Computed values

Within DFT (PBEsol), CoNiCdGe (P4mm, no. 99) is found to have a density of states within about 0.2 eV of the Fermi energy of 0.572 states/eV per atom, an average electron speed at the Fermi level of 3.699 10⁵ m/s, an arithmetic mean of the Voigt and Reuss shear moduli of 57.80 GPa, a VRH Young's modulus of 154.0 GPa, a C11 of 224.1 GPa and a C12 of 127.8 GPa.

Within DFT (r2SCAN), the (0 1 0) face of Ca2Cu (Pnma, no. 62) (8.3 Å thick film) is found to have a density of states within about 0.2 eV of the Fermi energy of 0.722 states/eV per atom.

Within DFT (LDA), a sheet of TaWS4 (Pm, no. 6) (layer number N = 1) is found to have a density of states within about 0.2 eV of the Fermi energy of 0.432 states/eV per atom.

Within DFT (PBEsol), the (1 1 0) face of TiTaSi4 (F222, no. 22) (6.2 Å thick film) is found to have a density of states within about 0.2 eV of the Fermi energy of 0.685 states/eV per atom.

PdNiSi2 (Pmc2_1, no. 26) was studied in DFT (PBE), where its density of states within about 0.2 eV of the Fermi energy equals 0.275 states/eV per atom.

Within DFT (PBEsol), C49 HfGe2 is found to have a density of states within about 0.2 eV of the Fermi energy of 0.261 states/eV per atom.

Within DFT (PBEsol), ordered Zr0.5Hf0.5C (R-3m, no. 166) is found to have a density of states within about 0.2 eV of the Fermi energy of 0.149 states/eV per atom.

The (1 1 0) face of CsCl-type AlPt (10.8 Å thick film) was studied in DFT (PBE), where its density of states within about 0.2 eV of the Fermi energy equals 0.355 states/eV per atom.

MnCo2 (P-3m1) was studied in DFT (PBE), where its density of states within about 0.2 eV of the Fermi energy equals 1.571 states/eV per atom and its average electron speed at the Fermi level equals 2.827 10⁵ m/s.

Within DFT (r2SCAN), the (1 0 1) face of NiIn2 (I4/mcm, no. 140) (8.4 Å thick film) (remark: doubtful) is found to have a density of states within about 0.2 eV of the Fermi energy of 0.530 states/eV per atom.

The (1 0 0) face of LaAgAl3 (I4mm, no. 107) (13.1 Å thick film) was studied in DFT (PBE) (remark: doubtful), where its density of states within about 0.2 eV of the Fermi energy equals 0.451 states/eV per atom.

A (101) film of PdZn (approx. thickness 9 Å, Au instead of the outermost Zn) was studied in DFT (LDA), where its density of states within about 0.2 eV of the Fermi energy equals 0.284 states/eV per atom.

Within DFT (r2SCAN), a sheet of VSe2 (P-3m1, no. 164) (thickness of 2 layers) (remark: not the ground state) is found to have a density of states within about 0.2 eV of the Fermi energy of 0.432 states/eV per atom, a degree of spin polarisation around EF of 43.62 % and a largest local magnetic moment (spin contribution) of 1.183 μB.

A (100) film of AgIn (thickness: approx. 7 Å, indexing: ordered cell, substitution: Bi for outermost In) was studied in WC (remark: doubtful), where its density of states within about 0.2 eV of the Fermi energy equals 0.391 states/eV per atom.

The (0 1 0) face of PtPd2Hg (C2/m, no. 12) (4.4 Å thick film) was studied in DFT (PBE), where its density of states within about 0.2 eV of the Fermi energy equals 1.399 states/eV per atom.

The (0 1 0) face of PtNiGeSi (P2_1/m, no. 11) (7.1 Å thick film) was studied in DFT (PBEsol), where its density of states within about 0.2 eV of the Fermi energy equals 0.534 states/eV per atom.

A (0001) film of Sb (with a thickness of about 15 Å) was studied in DFT (PBEsol), where its density of states within about 0.2 eV of the Fermi energy equals 0.132 states/eV per atom.

Within revPBE, the (11-20) surface of WP (P-6m2) (8.0 Å film) is found to have a density of states within about 0.2 eV of the Fermi energy of 0.709 states/eV per atom.

The (1 0 0) face of W2MoSi6 (Fmmm, no. 69) (6.8 Å thick film) was studied in DFT (PBE), where its density of states within about 0.2 eV of the Fermi energy equals 0.687 states/eV per atom.

Within DFT (PBE), the (110) surface of Au (Fm-3m) (13.0 Å film) is found to have a density of states within about 0.2 eV of the Fermi energy of 0.281 states/eV per atom.

Within vdW-DF-cx, ordered Ta0.5Nb0.5As0.5P0.5 (Imm2, no. 44) is found to have a density of states within about 0.2 eV of the Fermi energy of 0.180 states/eV per atom.

Within DFT (PBEsol), TaMoCN (P-6m2, no. 187) is found to have a density of states within about 0.2 eV of the Fermi energy of 0.481 states/eV per atom and an average electron speed at the Fermi level of 4.980 10⁵ m/s.

Within DFT (r2SCAN), the (11-20) face of WC-type NbN (5.9 Å thick film) is found to have a density of states within about 0.2 eV of the Fermi energy of 0.610 states/eV per atom.

Within DFT (LDA), the (0 1 0) face of PdPt2Co3O6 (C2/m, no. 12) (4.2 Å thick film) is found to have a density of states within about 0.2 eV of the Fermi energy of 1.013 states/eV per atom, a degree of spin polarisation around EF of -37.38 % and a largest local magnetic moment (spin contribution) of 1.475 μB.